First-principles data

crystal  system  method  remark  initial-state contribution to the O 1s binding energy shift from the average over O atoms in the defect-free film [eV]  O 1s binding energy shift in the initial-state approximation, relative to the same atom without the defect [eV]
amorphous InGaZnO4 of low density (5.53 g/cm³)  O atom (bonded to 2 In and 1 Ga; 3.27 Å from the defect) at an O vacancy holding one H (charge -1; as H on metal; the missing O was bonded to 1 In, 1 Ga and 2 Zn; nearest metals Ga at 1.9 Å, Zn at 2.0 Å, In at 2.2 Å, Zn at 2.7 Å and Ga at 3.5 Å)  DFT (r2SCAN)  not checked against measurements; a learned potential made the glass; it may ionize in a larger cell; metals trap two of the electrons, and in HSE06 such forms are almost never as stable as charge +1; without the cell's charged background, about 0.2 eV higher per unit of positive charge; with the core hole its sign may differ  0.01  0.04